First-principles data

Q: What does HSE06 give for Cs2Al2O(PO4)2 [P-1]?
A: The calculated bandgap is 6.8 eV.

Q: What does r²SCAN+rVV10 shifted to the HSE06 gap give for AgI4 [P1]?
A: The principal refractive index at 589 nm (33° from a) is 2.14, the refractive index n at 30° from [010] (λ = 589 nm) is 3.96 and the refractive index (589 nm, 40° from c) is 4.76.